Calculated properties

[r²SCAN] ZrN [Fm-3m], Hf on Zr's site at the coherent twin boundary through the cations on (111) (remark: not checked against measurements): segregation energy (on the site nearest the fault plane, negative if bound) = 0.115 eV, segregation energy (on the lowest site near the fault, negative if bound) = -0.064 eV, change in the fault energy per 1% of sites (estimated for a dilute random solution) = -0.9 mJ/m²
[PBEsol on r2SCAN geometries] Hf [P63/mmc], W on Hf's site at the I2 stacking fault on (0001) (remark: not checked against measurements; a lower structure may be missing): segregation energy (on the site nearest the fault plane, negative if bound) = -0.236 eV
[RPBE on rescaled rev-vdW-DF2 geometries] H_Co defect 3.0 Å beneath the Co/Si-terminated (100) surface of CoSi, H sitting off-center within the vacancy, E_f of the vacancy included (remark: the same calculation in rev-vdW-DF2 missed its lab check on pure metals): segregation energy (from the like site 4.3 Å deep, negative if this site is favored) = -0.10 eV
[RPBE on r2SCAN geometries] Ti (titanium) [P63/mmc], Mo_Ti at the unstable stacking fault along the 1/3[-12-10] slip path on (10-10) (remark: not checked against measurements): segregation energy (on the site nearest the fault plane, negative if bound) = -0.328 eV, segregation energy (on the lowest site near the fault, negative if bound) = -0.386 eV
[PBEsol on r2SCAN geometries] Pt [Fm-3m], Cr on Pt's site at the top of the slip by 1/6[11-2] on (111) (remark: not checked against measurements): segregation energy (on the site nearest the fault plane, negative if bound) = 0.063 eV, segregation energy (on the lowest site near the fault, negative if bound) = -0.024 eV
[PBEsol on r2SCAN geometries] Os (osmium) [P63/mmc], tantalum on an osmium site at an I2-type (0001) stacking fault (remark: not checked against measurements): segregation energy (on the site nearest the fault plane, negative if bound) = -0.291 eV